{"formula": "Sr6RhIr", "sg": "Amm2, No. 38", "xc": "r²SCAN+rVV10", "density of states at the Fermi energy including spin-orbit interaction [per eV per atom]": 0.61}
{"formula": "Mg2Ga3Al2", "sg": "P-1", "xc": "r2SCAN", "bulk modulus [GPa]": 60}
{"formula": "La5Cu2Ag5", "sg": "C2/m, No. 12", "xc": "r2SCAN", "computed Eg [eV]": 0.00}
{"formula": "Cu2PdSe4", "sg": "Imma, No. 74", "xc": "r2SCAN", "interband ε2 at 0.5 eV": 57, "interband ε2 at 0.75 eV": 40, "interband ε2 at 1 eV": 26, "interband ε2 at 1.25 eV": 26, "interband ε2 at 1.5 eV": 23, "interband ε2 at 2 eV": 16}